transition-state theory on optB88-vdW//r2SCAN+rVV10 (no better than guessing on published processes) predicts that the initial uptake of (1-ethyl-1,4-cyclohexadiene)(ethylbenzene)ruthenium after the inhibitor bis(dimethylamino)dimethylsilane (100 Pa; a full layer wherever it stays) on bare Ru(0001) against SiOCH (modelled by methylated amorphous SiO2 with 2.8 Si-CH3 and 1.4 OH per nm²) (precursor at 10 Pa) (remark: r2SCAN+rVV10 missed its lab check on sticking probabilities; first steps on ideal surfaces, not a film's selectivity; one patch of a glass that a learned potential made; the limits are for a further step that takes 1 s or no time; the slab may have a lower form; this approach missed its lab check on selectivity; uptake on Ru(0001) is rough; uptake on SiOCH may be too low) has a lower limit of log_10[R_uptake(Ru(0001))/R_uptake(SiOCH)] at 250 °C of -7.7, a lower limit of log_10[R_uptake(Ru(0001))/R_uptake(SiOCH)] at 350 °C of -6.1, an upper limit of log10 of the uptake rate on Ru(0001) over that on SiOCH at 250 °C of -5.4 and an upper limit of log10 of the uptake rate on Ru(0001) over that on SiOCH at 350 °C of -2.0.